Q: What does HSE06 give for orthorhombic ScRhSn in Pnma?
A: The calculated VBM–CBM gap is 0.00 eV.